PET-OMat-S (machine-learned potential) predicts that GaAs in P4_2/mnm, No. 136 ((001) in-plane biaxial strain of +2.4%) has a strain energy of 9.451 meV per atom and a mean in-plane stress (negative in compression) of 2.391 GPa.
LDA gives Cs2P2SO5 in Imm2, No. 44 ((001) in-plane biaxial strain of -1%) a strain energy of 0.579 meV per atom and a mean in-plane stress (negative in compression) of -0.439 GPa.
PBEsol+D3 gives zinc-blende MgSe in F-43m, No. 216 ((111) in-plane biaxial strain of +1.5%) a strain energy of 2.397 meV per atom and a mean in-plane stress (negative in compression) of 1.193 GPa.
SOGGA predicts that BaSr5SSe3Te2 in Cm, No. 8 ([100] axis strained uniaxially by -0.8%) has a strain energy of 0.543 meV per atom and a uniaxial stress (+ tensile, − compressive) of -0.671 GPa.
GFN1-xTB (tight binding) gives CoSi in Pnma, No. 62 ([010] axis strained uniaxially by -0.5%) (remark: doubtful: it relaxed to a cell whose proportions differ from the given one's by over 8%) a strain energy of 0.079 meV per atom and a uniaxial stress (+ tensile, − compressive) of -0.323 GPa.
PET-MAD-S 1.6 (machine-learned potential) gives Mg2Zn2STe3 in Pmm2, No. 25 ([100] axis strained uniaxially by +3%) a strain energy of 4.075 meV per atom and a uniaxial stress (+ tensile, − compressive) of 1.473 GPa.
GGA-PBEsol gives BiCuSeO in P4/nmm, No. 129 ((001) plane strained biaxially by +1.5%, remaining dimensions unchanged) a strain energy of 5.120 meV per atom and a mean in-plane stress (negative in compression) of 3.119 GPa.
PET-OMat-S+D3(BJ) (machine-learned potential) gives NaAg2ScCl6 in R-3, No. 148 (under uniaxial strain of +2% in the [1-100] direction, other dimensions fixed) a strain energy of 1.358 meV per atom and a uniaxial stress (+ tensile, − compressive) of 0.911 GPa.
LDA gives Sc2AlN3 in C2/m, No. 12 (under +2.25% shear between [010] and [100]) a strain energy of 2.387 meV per atom and a shearing stress (τ) of 3.396 GPa.
GGA-PBEsol gives CsH2N in Cm, No. 8 ((100) in-plane biaxial strain of +2%) a strain energy of 0.806 meV per atom and a mean in-plane stress (negative in compression) of 0.337 GPa.
MACE-MPA-0 (machine-learned potential) predicts that SrNi2Si2N in I4/mmm, No. 139 ([100] axis strained uniaxially by +1%) has a strain energy of 0.502 meV per atom and a uniaxial stress (+ tensile, − compressive) of 1.083 GPa.
GGA-PBEsol gives B3N2P in Imm2, No. 44 ((100) plane strained biaxially by -1.5%, remaining dimensions unchanged) a strain energy of 8.632 meV per atom and a mean in-plane stress (negative in compression) of -12.26 GPa.
MACE-MPA-0 (machine-learned potential) gives Ba4SeS2Te in Pmmm (+1.5% uniaxial strain along [001], other dimensions held) a strain energy of 1.752 meV per atom and a uniaxial stress (+ tensile, − compressive) of 0.987 GPa.
PET-MAD-S 1.6+D3(BJ) (machine-learned potential) gives NaLi2BiBr6 in R-3, No. 148 ((0001) in-plane biaxial strain of +0.75%) a strain energy of 0.406 meV per atom and a mean in-plane stress (negative in compression) of 0.307 GPa.
MACE-MPA-0 (machine-learned potential) predicts that NbSi2 in Cmcm (+2.4% biaxial strain in the (001) plane, other dimensions held) has a strain energy of 19.05 meV per atom and a mean in-plane stress (negative in compression) of 8.282 GPa.
r2SCAN+D3(BJ) gives SrCdAsI in R-3m, No. 166 ((0001) plane strained biaxially by +2%, remaining dimensions unchanged) a strain energy of 6.216 meV per atom and a mean in-plane stress (negative in compression) of 1.465 GPa.
r²SCAN predicts that monoclinic Cu2GeS3 in Cc (+1.5% biaxial strain in the (001) plane) has a strain energy of 4.235 meV per atom and a mean in-plane stress (negative in compression) of 2.426 GPa.
LDA gives Au3Cu in Pm-3m, No. 221 ((110) in-plane biaxial strain of +1%) a strain energy of 1.498 meV per atom and a mean in-plane stress (negative in compression) of 1.975 GPa.
PBEsol+D3(BJ) gives CsKBe2Br6 in Cm, No. 8 ((100) in-plane biaxial strain of -1.5%) a strain energy of 2.217 meV per atom and a mean in-plane stress (negative in compression) of -0.861 GPa.
r²SCAN predicts that Y2GeO5 in Cmc2_1, No. 36 ((001) in-plane biaxial strain of +2%) has a strain energy of 7.774 meV per atom and a mean in-plane stress (negative in compression) of 4.476 GPa.
GGA-PBEsol gives Cd2Zn3S2Te3 in R3m (+2.4% biaxial strain in the (0001) plane) a strain energy of 8.733 meV per atom and a mean in-plane stress (negative in compression) of 2.134 GPa.
PET-MAD-S 1.6+D3(BJ) (machine-learned potential) predicts that pyrite-type PbO2 (under +4.5% shear between [110] and [001]) has a strain energy of 6.103 meV per atom and a shearing stress (τ) of 3.424 GPa.
SevenNet-0 (machine-learned potential) predicts that CsKPbF6 in P3m1 (-3% biaxial strain in the (0001) plane) has a strain energy of 3.801 meV per atom and a mean in-plane stress (negative in compression) of -0.920 GPa.
PET-OMAD-S (machine-learned potential) predicts that LaLuY2O6 in Pm, No. 6 ([100] axis strained uniaxially by -1%) (remark: doubtful: it relaxed to a cell whose proportions differ from the given one's by over 8%) has a strain energy of 0.394 meV per atom and a uniaxial stress (+ tensile, − compressive) of -0.804 GPa.
optB88-vdW gives KNbO3 in P4mm (-3% uniaxial strain along [001]) (remark: doubtful) a strain energy of 6.901 meV per atom and a uniaxial stress (+ tensile, − compressive) of -5.820 GPa.
GGA-PBEsol predicts that Ag4TeS7 in P1 (+3.6% biaxial strain in the (001) plane) has a strain energy of 10.80 meV per atom and a mean in-plane stress (negative in compression) of 1.726 GPa.
rev-vdW-DF2 predicts that CdI2-type HfSe2 ([0001] axis strained uniaxially by +1%) has a strain energy of 0.222 meV per atom and a uniaxial stress (+ tensile, − compressive) of 0.360 GPa.
r²SCAN predicts that SrThBr6 in R-3, No. 148 ((0001) in-plane biaxial strain of -2%) has a strain energy of 1.845 meV per atom and a mean in-plane stress (negative in compression) of -0.416 GPa.
GGA-PBEsol gives Cd3HgTe4 in R3m, No. 160 ([1-100] axis strained uniaxially by +1.5%) a strain energy of 0.966 meV per atom and a uniaxial stress (+ tensile, − compressive) of 0.610 GPa.
GGA-PBEsol predicts that SrPbSn2O6 in R3 (+1.6% uniaxial strain along [0001], other dimensions held) has a strain energy of 1.176 meV per atom and a uniaxial stress (+ tensile, − compressive) of 1.526 GPa.
GGA-PBEsol predicts that HgBe4S5 in I-4m2 (-3% uniaxial strain along [110]) has a strain energy of 4.012 meV per atom and a uniaxial stress (+ tensile, − compressive) of -2.602 GPa.
MACE-MPA-0 (machine-learned potential) predicts that Co3CuAl2 in P4mm (-1.5% biaxial strain in the (001) plane) has a strain energy of 1.583 meV per atom and a mean in-plane stress (negative in compression) of -1.328 GPa.